DFT results

Si-site Mg (MgSi) in quartz (silica) (space group P3₂21, #154) (N↑ − N↓ equivalent to 0 μB at q = 0 and 1 μB at q = -1) was studied in DD-r²SCAN (remark: it has rearranged away from the named sites; a lower electronic state was found; one vibration describes it poorly; such values missed their lab check), where its SHR in charge state 0, from the geometry of charge state -1 equals 69, its accepting-mode phonon energy ħΩ for charge state 0, along the 0/-1 configuration coordinate equals 48 meV, its SHR in charge state -1, from the geometry of charge state 0 equals 220 and its accepting-mode phonon energy ħΩ for charge state -1, along the 0/-1 configuration coordinate equals 28 meV.